First-principles data

A Hf atom (bonded to 6 O at 2.05 to 2.44 Å and 2 Pt at 2.99 to 3.43 Å; 3.0 Å into the amorphous HfO2 from the electrode's outer plane) in a stack of a-HfO2 between platinum (111) contacts was studied in r2SCAN (remark: one small model of the interface; the stack has a lower, rebuilt form), where its Bader charge of Hf (ground state) equals 2.62 e and its gain of electrons on the atom with a core hole (in the bands within about 1 eV of the Fermi level) equals 0.12.